Computed values

* α-cristobalite SiO2(101) surface with 4.9 single silanol groups per nm², surface O atom (bonded to H and Si, and to Sn of the adsorbate; donating an H bond to O; 0.1 Å below the adsorbate-free surface's top heavy atom) beside the adsorbed product of the step Sn-O-H* + Hf(NMe2)4 → Sn-O-Hf(NMe2)3* + HNMe2 (earlier: SnCl4 binds at O-H and loses Cl as HCl, then H2O replaces the grafted group's Cl with OH, releasing HCl (three times)), surface coverage 0.61 nm⁻²: r²SCAN+rVV10 (remark: the product may have lower forms) O-H bond distance 0.98 Å, O-Si bond distance 1.69 Å, oxygen–tin bond distance to the adsorbate 2.28 Å, r(H···O) as hydrogen-bond donor 2.03 Å
* Ca-substituted polar orthorhombic ZrO2 with Ca on 3.12% of cation sites, having compensating vacancies on 1.56% and uncompensated vacancies on 1.56% of its O sites, stress-free, Zr31CaO62 SQS supercell, one configuration: PBEsol (remark: not checked against measurements) ⟨ε^S⟩, static relative permittivity 26.9, tr(ε∞)/3 5.67, static relative permittivity εr along the long axis a at constant strain 22.7, ε22(0), electronic plus ionic, at fixed strain 28.4, static k value along the polar c axis at fixed strain 29.6
* Ti(NEt2)4 adsorbed on hydroxylated α-Al2O3(0001), with 15.3 bridging OH per nm², molecularly adsorbed at 0.73 per nm²: r²SCAN+rVV10 (remark: not checked against measurements) energy of adsorption, negative when adsorption is favorable -1.22 eV
* amorphous oxide with a metal composition of In:Ga:Zn = 3:2:1, In atom (bonded to 6 O at 2.06 to 2.27 Å), non-defective cell, melt-quench realization 2: r²SCAN with semicore states (remark: such values missed their lab check, which had only other elements; a learned potential made the glass; the sign means little, as η is near 1) ¹¹⁵In NQCC (C_Q) 251 MHz
* the reaction Mo(CH2CHCHCH2)(CH2CHCHCH)* → Mo(CH2CHCHCH2)* + CH2CHCHCH* on Mo(110): harmonic transition-state theory on optB88-vdW//rev-vdW-DF2 (remark: the same calculation in rev-vdW-DF2 missed its lab check on barriers) log10 kf(200 °C) in s⁻¹ 3.5, log10 kf(300 °C) in s⁻¹ 5.1, log10 kf(400 °C) in s⁻¹ 6.2, log10 of the reverse rate coefficient in s⁻¹ per surface site at 300 °C, for unit coverages of the reacting species 4.1
* amorphous oxide with a metal composition of In:Ga:Zn = 5:1:6, O atom (of a hydroxyl; neighbours Zn at 2.03 Å (which has 4 O), Ga at 2.08 Å (5 O), In at 2.51 Å (5 O); H at 0.978 Å; 0.98 Å from the defect) at interstitial H (charge -1; as a hydroxyl; nearest metals Zn at 2.4 Å, Ga at 2.5 Å, Zn at 2.6 Å, In at 2.8 Å and In at 3.0 Å): r²SCAN (remark: such values missed their lab check; a learned potential made the glass; it may ionize in a larger cell; metals trap two of the electrons, and in HSE06 such forms are almost never as stable as charge +1) ¹⁷O quadrupole coupling C_Q (eQV_zz/h) -6.18 MHz, asymmetry parameter η of the electric field gradient tensor 0.39
* HfO2 (Pca2₁) doped with Si at 6.25% of the cation sublattice, Hf30Si2O64 SQS (one configuration), (001) film strained biaxially by +1%, collective polarization reversal, anions crossing the cation planes, Pbcm-mediated: LDA (remark: the same calculation in r2SCAN+rVV10 missed its lab check; the polar phase is strongly distorted; real films switch at far lower fields) ideal coercive field from the steepest point of the switching energy profile, forward 22.4 MV/cm, Ec (intrinsic, max. path slope, backward) 23.6 MV/cm
* Hf(HI)NI2 adsorbed on the Hf/N termination of HfN(100): RPBE//rev-vdW-DF2 (remark: the same calculation in rev-vdW-DF2 missed its lab check) E_form using solid Hf and HI, NH3 and H2 gases as references -4.09 eV